Simulation summary

monoclinic Ge2SeS2 in P21/c
functional: DFT (r2SCAN)
modulus of rigidity: 8 GPa
Young's modulus of elasticity: 20 GPa